Simulation summary

[r²SCAN+rVV10] C26H22N4O4 [P-1]: average volume per atom = 9.4 A^3/atom
[r²SCAN] HfPu3O7 [Cmcm]: density of states at the Fermi level with spin-orbit coupling = 0.68 per eV per atom
[r²SCAN] Y4NSeS2 [P2/m]: average volume per atom = 20.3 A^3/atom
[r²SCAN] AlCoFeNb [F-43m]: interband part of Im ε(ω) at a photon energy of 0.5 eV = 17, interband part of Im ε(ω) at a photon energy of 0.75 eV = 18, interband part of Im ε(ω) at a photon energy of 1 eV = 21, interband part of Im ε(ω) at a photon energy of 1.25 eV = 21, interband part of Im ε(ω) at a photon energy of 1.5 eV = 21, interband part of Im ε(ω) at a photon energy of 2 eV = 22
[r²SCAN] Li4P2O8·4H2O [P2_1/c]: computed minimum direct energy gap = 4.73 eV
[HSE06] Pb2NaKCl6 [R3]: computed minimum direct energy gap = 4.35 eV, computed energy gap including spin-orbit interaction = 3.18 eV, computed SOC-corrected minimum direct gap = 3.21 eV
[r²SCAN] Al2In4La3 [C2/m]: ρ × λ (worst axis) = 33.6 ×10⁻¹⁶ Ω m²
[r²SCAN+U] FeLa2TlO6 [P2_1/c]: average volume per atom = 13.7 A^3/atom
[r²SCAN] ZnNaHP2O7 [P-1]: elastic modulus c44 = 27.9 GPa, elastic modulus c55 = 34.7 GPa, elastic modulus c66 = 47.3 GPa, elastic modulus c14 = -3.1 GPa, elastic modulus c15 = 0.1 GPa, elastic modulus c16 = 8.0 GPa
[r²SCAN+U] CrPdF6 [R-3]: net magnetic moment μ = 0.00 μB/atom
[r²SCAN] Ca3Zn4Ga2 [C2/m]: average volume per atom = 21.2 A^3/atom
[r²SCAN+U] UCaLi2F8 [I-4]: principal EFG component Vzz at the Ca site = -0.75 ×10²¹ V/m², EFG asymmetry (Ca) = 0.04, modulus of the calcium nuclear quadrupole coupling e²Qq/h = 0.741 MHz, highest ν_NQR(Ca) = 0.159 MHz